DFT results

According to DFT-r2SCAN, Ti2In2N in R-3m has an E_form of -0.93 eV per atom.

According to DFT-r2SCAN, Ti4In3 in I4/mmm has an E_form of -0.24 eV per atom.